First-principles data

## scheelite-type potassium pertechnetate
DFT (PBEsol) results
remark: without LO-TO splitting
highest Γ-point phonon frequency: 922 cm-1

## Sc3As2Se (P-3m1, No. 164)
DFT (PBEsol) results
remark: without LO-TO splitting
highest Γ-point phonon frequency: 264 cm-1

## RuPt (P4/mmm), +3.38% shear strain between [001] and [100]
r2SCAN meta-GGA results
remark: without LO-TO splitting
highest Γ-point phonon frequency: 213 cm-1

## L10 NiFe (P4/mmm, No. 123), +2.25% [110] uniaxial strain, lateral dimensions fixed
r2SCAN meta-GGA results
remark: without LO-TO splitting
highest Γ-point phonon frequency: 295 cm-1

## Ca2BiI (R-3m, No. 166)
DFT (PBEsol) results
remark: without LO-TO splitting
highest Γ-point phonon frequency: 196 cm-1

## Sr2MgPd4Sb3 (P-4m2, No. 115)
PET-MAD-S 1.6 (machine-learned potential) results
remark: without LO-TO splitting
highest Γ-point phonon frequency: 228 cm-1

## Pt2VTeSe5 (Cm, No. 8)
DFT (PBEsol) results
remark: without LO-TO splitting
highest Γ-point phonon frequency: 339 cm-1

## TiNiCu4Al2 (Pmmm, No. 47)
SevenNet-0 (machine-learned potential) results
remark: doubtful: it relaxed to a cell whose proportions differ from the given one's by over 8%; without LO-TO splitting
highest Γ-point phonon frequency: 387 cm-1

## TiCoCuZn (F-43m, No. 216)
GAM results
remark: doubtful; without LO-TO splitting
highest Γ-point phonon frequency: 273 cm-1

## NbPtS3Se (P3m1)
rVV10 results
remark: without LO-TO splitting
highest Γ-point phonon frequency: 342 cm-1

## MoIr3Mn2 (C2/m, No. 12)
MACE-MPA-0 (machine-learned potential) results
remark: not the ground state; without LO-TO splitting
highest Γ-point phonon frequency: 207 cm-1

## Pt3Cu7 (Cm)
EAM (force field) results
remark: without LO-TO splitting
highest Γ-point phonon frequency: 272 cm-1